Calculated properties

- SrRu2Ge2 (I4/mmm): r2SCAN lattice parameter a 4.320 Å, c 10.32 Å, ρ$_{calc}$ 7.497 g/cm³, mean distance to the closest neighbouring atom 2.616 Å